cubic In2O3, indium vacancy defect complexed with substitutional molybdenum on the indium site (VIn–MoIn), charge +1, spin 1/2, on the In site with 6 O at a mean 2.18 Å and the In site with 6 O at a mean 2.19 Å, about C1 symmetry, nucleus: In with 6 O at 2.15 to 2.20 Å, 4.51 Å from the atom with the most spin by PBEsol on HSE06 geometries (remark: this charge is never the stable one) → quadrupole coupling eQVzz/h of ¹¹⁵In 139 MHz, net spin on the atom (in its Voronoi cell) 0.001 electrons
InGaZnO4 in P2/m, no. 10, substitutional tungsten on the indium site (WIn), Ga and Zn ordered in rows, charge +1, spin 1, on the In site with 6 O at a mean 2.19 Å, about C2h symmetry, nucleus: In with 6 O at 2.14 to 2.24 Å, 3.33 Å from the atom with the most spin, mean of 4 alike by PBEsol on HSE06 geometries (remark: sensitive to the k-mesh) → quadrupole coupling eQVzz/h of ¹¹⁵In 148 MHz, net spin on the atom (in its Voronoi cell) 0.028 electrons
m-HfO2, substitutional nitrogen on the oxygen site complexed with substitutional indium on the hafnium site (NO–InHf), charge +3, spin 1/2, on the O site with 3 Hf at a mean 2.08 Å, about C1 symmetry, nucleus: In with 6 O at 2.07 to 2.26 Å, part of the defect, 2.93 Å from the atom with the most spin by DD-PBE0 on HSE06 geometries → quadrupole coupling eQVzz/h of ¹¹⁵In 141 MHz, net spin on the atom (in its Voronoi cell) -0.001 electrons